Simulation summary

GaRhBa (P213) by r2SCAN → plasma frequency 1.95 eV, rms Fermi velocity 2.54 ×10⁵ m/s, resistivity times mean free path 35.7 ×10⁻¹⁶ Ω m²
SrCu4SbP2 (P4/mmm) by r2SCAN → plasma frequency 4.45 eV, rms Fermi velocity 6.70 ×10⁵ m/s, resistivity times mean free path 17.2 ×10⁻¹⁶ Ω m², lowest plasma frequency 3.68 eV, highest plasma frequency 4.79 eV, resistivity times mean free path along best axis 14.8 ×10⁻¹⁶ Ω m²
CaNi2Si3 (C2/m) by r2SCAN → plasma frequency 3.85 eV, rms Fermi velocity 5.88 ×10⁵ m/s, resistivity times mean free path 20.3 ×10⁻¹⁶ Ω m², lowest plasma frequency 2.00 eV, highest plasma frequency 5.64 eV, resistivity times mean free path along best axis 9.86 ×10⁻¹⁶ Ω m²
BaLa2NbN4 (Cmcm) by r2SCAN → plasma frequency 2.55 eV, rms Fermi velocity 3.43 ×10⁵ m/s, resistivity times mean free path 28.3 ×10⁻¹⁶ Ω m², lowest plasma frequency 2.02 eV, highest plasma frequency 3.08 eV, resistivity times mean free path along best axis 19.4 ×10⁻¹⁶ Ω m²